Computed values

At the r2SCAN level, GaAs (F-43m) with S on 3.12% of the As sites (6.9×10²⁰ cm⁻³) (periodic array of neutral dopants, at the undoped r2SCAN lattice, no spin-orbit coupling) (remark: not checked against measurements) shows a shift of the valence band edge on doping (aligned at the host's cores) of -0.080 eV, a spectral weight kept by the valence band edge of 98 %, a share of the valence band edge on S of 1.3 %, a shift of the conduction band edge on doping (aligned at the host's cores) of -0.158 eV, a spectral weight kept by the conduction band edge of 86 % and a share of the conduction band edge on S of 3.2 %.
At the r2SCAN+rVV10 level, Ru(acac)3 adsorbed on Mo(110), with half a layer of O in threefold hollows (2×1) (molecular adsorbate, areal density 0.55 nm⁻²) (remark: partly dissociated, with a bond stretched by over 18%) shows a deformation energy of the surface of 0.30 eV, a deformation energy of the adsorbate of 2.88 eV, an interaction energy of the deformed adsorbate and surface of -5.22 eV and a nonlocal dispersion term of the adsorption energy of -1.48 eV.
At the r2SCAN level, a Zn atom (neighbours O at 1.87 and 1.89 Å; nearest metal Zn at 2.64 Å; 1.74 Å from the defect) with the most spin in its sphere at an O vacancy (charge +1; the missing O was bonded to 4 Zn; nearest metals Zn at 1.7 Å, Zn at 1.9 Å, Zn at 2.1 Å, Zn at 2.5 Å and Zn at 3.4 Å) in a-Ga-Zn-O (cation ratio Ga:Zn = 1:5) (remark: not checked against measurements; a learned potential made the glass; the isotropic part lacks core polarization; this form is never the stable one in HSE06) shows an isotropic ⁶⁷Zn hyperfine coupling of 207 MHz, a principal ⁶⁷Zn hyperfine value (smallest in size) of 195 MHz, a principal ⁶⁷Zn hyperfine value (middle in size) of 202 MHz and a principal ⁶⁷Zn hyperfine value (largest in size) of 225 MHz.
According to RPBE//rev-vdW-DF2, WF3 adsorbed on W(110) (remark: the same calculation in rev-vdW-DF2 missed its lab check) has an adsorption energy (negative if bound) of -4.23 eV and a formation energy (against W(s), HF(g) and H2(g)) of -2.41 eV.
At the scalar-relativistic LDA level, a pair of neutral Os and Pb atoms in vacuum (spin-polarized (unrestricted), lowest state found) (remark: unlike r2SCAN's) shows a net number of unpaired spins (0.45 Å apart) of 0.00, a net number of unpaired spins (0.5 Å apart) of 0.00 and a net number of unpaired spins (1.6 Å apart) of 0.00.
According to r2SCAN ΔSCF on HSE06 geometries, an O atom (bonded to 2 Si at 1.63 to 1.67 Å with an angle of 135°; 3.5 Å from the defect's centre; 0.9 Å into the amorphous SiO2 from the Si/SiO2 interface at the channel's lower face) at a Si dangling bond (backed by three Si) (charge 0; spin moment 1 μB; 0.7 Å into the Si from the Si/SiO2 interface at the channel's lower face) in a stack of lanthanum-doped HfO2/SiO2 on (001) silicon (remark: atoms' shifts narrowly missed their lab check; one small model of the interface; the mean of any spin-split line) has a core-level O 1s binding-energy shift (relative to the same atom without the defect) of -0.02 eV.
According to r2SCAN, an O atom (bonded to 1 In, 1 Ga and 1 Zn; 2.77 Å from the defect) at an O vacancy holding one H (charge +1; as H on metal; the missing O was bonded to 1 In, 1 Ga and 1 Zn; nearest metals Ga at 2.0 Å, Zn at 2.0 Å, In at 2.5 Å, Zn at 3.2 Å and In at 3.4 Å) in amorphous InGaZnO4 (remark: such values missed their lab check; a learned potential made the glass) has a quadrupole coupling C_Q of ¹⁷O of 4.12 MHz and a field-gradient asymmetry η of 0.48.
At the transition-state theory on r2SCAN+rVV10 level, one CO molecule in amorphous hydrogenated silicon nitride (SiN:H) with 20 atomic percent hydrogen (simulation cell Si44N62H26) (diffusion bottleneck in one simulation cell, ring of 6 Si + 6 N, center 0.84 Å from the nearest unperturbed host atom, closest contact d(C–H) = 1.89 Å) (remark: not checked against measurements; the glass is a bond-switching model; for the intact gas, which may also react with the glass; uncertain by an order of magnitude or more; a real film may be far more permeable) shows a log10 of the permeability in mol/(m s Pa) (that cell's, dilute gas, 25 °C) of -74.8, a log10 of the permeability in mol/(m s Pa) (that cell's, dilute gas, 200 °C) of -53.1 and a log10 of the permeability in mol/(m s Pa) (that cell's, dilute gas, 400 °C) of -42.0.